Crystal; Space group; Theory; Calculated electronic band gap [eV]
Ag2Bi2O2SSe; P4mm; rev-vdW-DF2; 0.40